Calculations on perovskite CaTiO3:Mg (1 Mg_Ca per 8 f.u.) (stress-free, space group Pm, pseudocubic axes a ≤ b ≤ c, single domain at 0 K and fixed strain) with LDA (remark: the same calculation in r2SCAN+rVV10 missed its lab check; the cell is polar, so this may be a frozen ferroelectric's response; r2SCAN+rVV10 overestimates undoped CaTiO3's permittivity) yield a lowest principal static permittivity of 113, a middle principal static permittivity of 138 and a highest principal static permittivity of 153.